DFT results

reaction CN* → C* + N* on Si/Ti-terminated C54-TiSi2(131) (axes a < b < c) / r2SCAN+rVV10//rev-vdW-DF2 (remark: not checked against measurements; the surface itself rearranges) / surface reaction energy ΔE, each adsorbate in its own cell: -0.65 eV